Calculated properties

N on Si's site with added H near the interface of nitrided SiO2 on 4H-SiC(11-20), d = 2.3 Å into 4H-SiC from interface 1 | HSE (remark: one site in one model; includes a wider rearrangement of the stack; the passivant doesn't stay bonded at the defect; not checked against measurements) | dissociation energy to interstitial H 6.8 Å inside the 4H-SiC, Fermi level at the middle of the 4H-SiC band gap: 2.95 eV | hydrogen binding energy (> 0 if bound) relative to the interstitial 6.8 Å within 4H-SiC, E$_F$ at the CBM of 4H-SiC: 2.08 eV